Calculated properties

* hexagonal SiC (P63mc, #186), Sc substituting for Si at the Si core of an intrinsic (vacancy-type) Frank partial, polytype 4H, Burgers vector b = 1/4[0001], line sense ⟨11-20⟩, fault lying in (0001), best core structure located, defects 12.3 Å apart along the core: r2SCAN meta-GGA (remark: this method missed its lab check in Si; the clean core has a lower form, which was corrected for) segregation energy from the bulk (charge state -1) to the dislocation core (charge state 0), Fermi level at mid-gap, sign chosen so that positive means attraction 2.31 eV, defect–dislocation binding energy for q = 0, positive for attraction 3.37 eV, defect–dislocation binding energy for q = -1, positive for attraction 2.13 eV
* cubic Si (Fd-3m, #227), interstitial K at the Frank partial of vacancy type, Burgers vector 1/3⟨111⟩, line along ⟨110⟩, fault plane (111), core structure: 5/7 ring, with every atom fourfold, one defect per 15.4 Å of line: HSE06 on r2SCAN geometries (remark: the same calculation in r2SCAN missed its lab check) defect–dislocation binding energy for q = +1, positive for attraction 4.19 eV